Simulation summary

amorphous Si2N2O, reaction Si-N + H2S → Si-SH + H-N of one molecule with one Si-N bond, at one 1.73 Å bond picked as typical, with the attacked Si bonded to 1 O and 3 N, and the leaving N to 3 Si at angles of 108° and 111° to the bond, in the product | r2SCAN+rVV10 (remark: a learned potential made the glass; the attacked bond doesn't fully break) | distance of the departing nitrogen atom from the attacked silicon atom: 1.95 Å | Si–S distance (attacked atom to the molecule's S): 2.22 Å | S–H distance (S from the molecule, H the transferred atom): 3.22 Å | distance between the leaving N and the transferred H: 1.04 Å